Formula & Space group & Functional & Result & experiment \\
\hline
orthorhombic AuFeS4Sr2 & Pmm2 & r²SCAN & ρ_calc 4.59 g cm⁻³; energy relative to competing phases 77 meV atom⁻¹; cohesive energy E_c 4.29 eV/atom & - \\
cubic NbSn & P213 & r²SCAN & ρ_calc 8.70 g cm⁻³; energy relative to competing phases 57 meV atom⁻¹; cohesive energy E_c 4.96 eV/atom; D(E_F) 0.41 per eV per atom & - \\
tetragonal Ga2Sn3Sr & P42/mmc & r²SCAN & ρ_calc 5.35 g cm⁻³; energy relative to competing phases 124 meV atom⁻¹; cohesive energy E_c 3.10 eV/atom; D(E_F) 0.27 per eV per atom & - \\
rhombohedral NaSbTe2 & R-3m & r²SCAN+rVV10 & ρ_calc 5.36 g cm⁻³; energy relative to competing phases -30 meV atom⁻¹; cohesive energy E_c 2.77 eV/atom & NaSbTe2 (cubic, Fm-3m): density 5.24 g/cm³ (X-ray density, metastable, quenched) \\
Zn2Sc2S5 & C2/c & r²SCAN+rVV10 & ρ_calc 3.48 g cm⁻³; energy relative to competing phases 106 meV atom⁻¹; cohesive energy E_c 4.58 eV/atom & - \\
W2As2O9 & Pmn21 & r²SCAN+rVV10 & ρ_calc 5.57 g cm⁻³; cohesive energy E_c 5.64 eV/atom & - \\
trigonal B3BiSc4 & P321 & r²SCAN & ρ_calc 4.63 g cm⁻³; energy relative to competing phases 152 meV atom⁻¹; cohesive energy E_c 5.22 eV/atom; D(E_F) 0.52 per eV per atom & - \\
Ho2Cu2O5 & Pna21 & r²SCAN & ρ_calc 7.70 g cm⁻³; energy relative to competing phases 31 meV atom⁻¹ & - \\
rocksalt scandium bismuthide & Fm-3m & r²SCAN+rVV10 & ρ_calc 7.88 g cm⁻³; cohesive energy E_c 4.24 eV/atom; D(E_F) 0.155 per eV per atom & - \\
Bi2WTe5 & P3 & r²SCAN+rVV10 & ρ_calc 7.96 g cm⁻³; energy relative to competing phases 135 meV atom⁻¹; cohesive energy E_c 3.33 eV/atom; D(E_F) 0.34 per eV per atom & - \\
orthorhombic O6RuTi2 & Pmn21 & r²SCAN+U & ρ_calc 5.14 g cm⁻³; energy relative to competing phases 29 meV atom⁻¹ & - \\
NiCr3O6 & P21 & r²SCAN+U & ρ_calc 5.11 g cm⁻³; energy relative to competing phases 113 meV atom⁻¹ & - \\
monoclinic Fe3O4 (ferrosoferric oxide) & C2/m & r²SCAN+U & ρ_calc 5.02 g cm⁻³; energy relative to competing phases 36 meV atom⁻¹ & Fe3O4 (Fd-3m): density 5.2 g/cm³ (293 K) \\
monoclinic As2BaCaPt & C2/m & r²SCAN & ρ_calc 6.39 g cm⁻³; energy relative to competing phases 68 meV atom⁻¹; cohesive energy E_c 4.25 eV/atom; D(E_F) 0.27 per eV per atom & - \\
tetragonal CrTe2Ti2 & I4/mmm & r²SCAN & ρ_calc 5.97 g cm⁻³; energy relative to competing phases 236 meV atom⁻¹; cohesive energy E_c 3.90 eV/atom; D(E_F) 0.64 per eV per atom & - \\
triclinic BF6Rh & P-1 & r²SCAN+rVV10 & ρ_calc 4.27 g cm⁻³; energy relative to competing phases 27 meV atom⁻¹; cohesive energy E_c 4.58 eV/atom & - \\